Computed values

[r²SCAN on r²SCAN+rVV10 geometries] clean m-ZrO2(-111), surface Zr atom (bonded to 6 O, and to Cl of the adsorbate; 1.3 Å below the adsorbate-free surface's top heavy atom) beside intact adsorbed AlMe2Cl, areal coverage of 0.75 per square nanometer: Bader charge of Zr (ground state) = 2.63 e, Bader charge of Zr (with the core hole, counting its charge) = 2.66 e